First-principles data

At the PBE0-D3(BJ)/SMD//B3LYP-D4 level, the rupture of the Si–N linkage upon HF2⁻ attack on Si(NHSiH3)2(NH2)–NH2 (a molecular model of silicon nitride) in aqueous media (3 additional explicit waters, etchant concentration 1 mol/L, associative mechanism, alternative to the lowest-energy path located) (remark: this method missed its lab check; ωB97M-V's Si-N barriers are far below those from measured etch rates) shows a Gibbs free energy of activation ΔG‡ at 25 °C for the greatest climb from the reactants or any previously reached minimum of 41.8 kJ/mol.

At the r2SCAN on r2SCAN+rVV10 geometries level, the reaction Al-O + CH3OH → Al-OCH3 + H-O of one molecule with one Al-O bond in amorphous Al2O3 (at one 1.91 Å bond picked as typical, with the attacked Al bonded to 5 O, and the leaving O to 4 Al at angles of 91°, 92° and 156° to the bond) (remark: the same calculation in r2SCAN+rVV10 missed its lab check on reaction energies; a learned potential made the glass; other bonds change too; the search is unsure in glasses with a metal; the attacked bond doesn't fully break; includes a lasting rearrangement of the glass) shows an energy of the product minus that of the free molecule plus the empty glass of 3.86 eV.

According to transition-state theory on optB88-vdW//r2SCAN+rVV10, the reaction [C2H5O]* + HfCl4 → Cl* + [C2H5O]HfCl3 at a full inhibitor layer of ethanol (bound by EtOH + OH* → C2H5O* + H2O; 5.9 per nm²) on amorphous HfO2 with 6.7 OH/nm² (1.19 nm² supercell, gas pressure 10 Pa) (remark: not checked against measurements; from a constrained structure, not a true saddle; in the adsorbed product the ligand only bridges to the surface; one patch of a glass that a learned potential made; the top may be a constrained point on the way into the layer; with estimated vibrations) has a log10(k_−1/s⁻¹) for the reverse step at 250 °C of 3.6.

According to scalar-relativistic r2SCAN, the molybdenum–barium neutral-atom pair in isolation (most stable electronic state found) has an energy of the HOMO with the atoms 0.35 Å apart of -2.57 eV, an energy of the HOMO with the atoms 0.4 Å apart of -3.28 eV, an energy of the HOMO with the atoms 0.45 Å apart of -3.40 eV, an energy of the HOMO with the atoms 0.5 Å apart of -4.78 eV, an energy of the HOMO with the atoms 0.6 Å apart of -3.86 eV and an energy of the HOMO with the atoms 0.7 Å apart of -3.52 eV.

At the RPBE-D3//r2SCAN+rVV10 level, MoO2Cl2 on defective single-layer MoS2 (unsupported), with 1 in 16 S sites of the top S layer vacant (coverage 0.72 per nm², reacted: split into MoOCl2 (on S) and O (on Mo), 1 Mo-O bond opened) (remark: not checked against measurements; other products may be lower) shows a ΔE_ads, reactive, from the gas phase (exothermic < 0) of -1.13 eV.

At the r2SCAN level, an In atom (neighbours O at 2.12, 2.16, 2.18, 2.22 and 2.33 Å; nearest metal Ga at 2.97 Å; 5.89 Å from the defect) at an O vacancy (charge +1; the missing O was bonded to 1 Ga and 2 Zn; nearest metals Ga at 1.8 Å, Zn at 1.9 Å, Zn at 2.2 Å, Zn at 3.2 Å and Zn at 3.5 Å) in a-InGaZnO4 (low density, 5.53 g/cc) (remark: not checked against measurements; a learned potential made the glass; this method's Ga and In couplings were 30 to 70% too small in two measured radicals; the isotropic part lacks core polarization; this form is never the stable one in HSE06) shows an isotropic hyperfine constant A_iso of ¹¹⁵In of 652 MHz, a smallest-magnitude eigenvalue of the In-115 hyperfine matrix of 621 MHz, a principal ¹¹⁵In hyperfine coupling constant of intermediate magnitude of 624 MHz and a largest-magnitude eigenvalue of the In-115 hyperfine matrix of 712 MHz.

According to r2SCAN, Mn on Ir's site at the intrinsic stacking fault on (111) in Ir in Fm-3m has a magnetic moment of Mn at the site nearest the fault plane of 3.50 μB and a magnetic moment of the manganese atom at a site remote from the fault plane of 3.41 μB.

According to r2SCAN, C-substituted Pbca Hf0.5Zr0.5O2 (antipolar orthorhombic), C/(all cations) = 12.5% (relaxed lattice parameters and positions (zero stress), one Hf14Zr14C4O64 SQS, no configurational averaging) (remark: not checked against measurements) has a shortest axis of the pseudocubic unit cell of 5.037 Å, a middle pseudocubic lattice parameter of 5.115 Å and a longest pseudocubic lattice constant of 5.257 Å.

At the rev-vdW-DF2 level, SiC adsorbed on Mo(321) (remark: this method missed its lab check) shows a formation energy relative to CH4(g), SiH4(g) and H2(g) of -0.85 eV.

At the ωB97M-V/SMD//B3LYP-D4 level, the cleavage of the Si-N bond in Si(NH2)3-N(SiH3)2 (Si3N4 cluster model) by aqueous F⁻ in the presence of NH4⁺ (extra explicit H2O: 3, etchant: 1 mol/L, preassociated, mechanism: associative) (remark: this method missed its lab check) shows a ΔGRC relative to isolated reactants (T = 25 °C) of 23.6 kJ/mol, an activation free energy ΔG‡ from the isolated reactants to TS1 at 25 °C (H transfer with formation of the Si-O bond) of 56.2 kJ/mol, a free energy of intermediate 1 (adduct) at 25 °C with respect to the separated reactants of 6.6 kJ/mol, a G(TS2) − G(separated reactants) for H transfer at 25 °C of 20.3 kJ/mol, a ΔG(separated reactants → adduct Int2) at 25 °C of -16.6 kJ/mol and a Gibbs free energy of TS3 (Si-F bond formation) relative to the separated reactants at 25 °C of 19.8 kJ/mol.

At the r2SCAN+rVV10 level, wurtzite GaN with La on 16.7% of the cation sites (stress-free, one quasi-random Ga40La8N48 cell) (remark: not checked against measurements) shows a unit-cell edge length a of 3.313 Å and a unit-cell dimension along the c axis of 5.331 Å.

At the CCSD(T)//PBE0-D3(BJ) level, the gas-phase reaction SiH2(C2H4) → SiH2 + C2H4 (remark: not checked against measurements) shows a bond dissociation enthalpy (BDE) at 298 K of 184.6 kJ/mol.

At the r2SCAN-D4//ωB97X-D3(BJ) level, the reaction C2HCl3(g) + e⁻ → CCl2CCl⁺(g) + H⁻(g) + e⁻ (parent molecule: trichloroethylene) (remark: not checked against measurements) shows a thermodynamic energy threshold E_thr at 0 K of 12.55 eV.

According to r2SCAN+rVV10, α-quartz SiO2(0001) with 9.7 geminal silanols per nm², after replacing 9.7 OH per nm² by F (lateral cell area of 1.44 nm²) has a change in vacuum level on surface modification, aligned to the potential in the slab interior of 0.94 eV.

According to PBE0-D3(BJ) on r2SCAN+rVV10 geometries, the reaction Si-O + HCl → Si-Cl + H-O of one molecule with one Si-O bond in organosilica glass (SiCOH) with Si:CH3 = 3:1 (model composition Si30C10O55H30) (a single typical 1.62 Å bond between the attacked Si (bound to 4 O) and the leaving O (bound to 2 Si, bond angle 137°)) (remark: the glass is a bond-switching model) has a calculated band gap Eg at Γ of the pristine host (no molecule present) of 7.95 eV, a calculated band gap Eg of the simulation cell (Γ point, pre-reactive complex) of 7.83 eV and a calculated Γ-point band gap of the product supercell of 7.97 eV.

At the r2SCAN-D4//ωB97X-D3(BJ) level, the gas-phase dissociative electron attachment e⁻ + Ir(EtCp) → Ir⁻ + EtCp (remark: not checked against measurements) shows a thermodynamic energy threshold E_thr at 0 K of 1.48 eV.